DFT results

According to HSE06+SOC, electrons as charge carriers in Rb2CdCl4 (rubidium tetrachlorocadmate) (#139) has a S at carrier concentration 1e+18 cm⁻³ and T = 600 K of -500 μV/K, a S at carrier concentration 1e+19 cm⁻³ and T = 600 K of -305 μV/K and a S at carrier concentration 1e+20 cm⁻³ and T = 600 K of -134 μV/K.